Simulation summary

[DFT (r2SCAN)] LiMg2InS4 [P2/m]: formation enthalpy = -1.3 eV per atom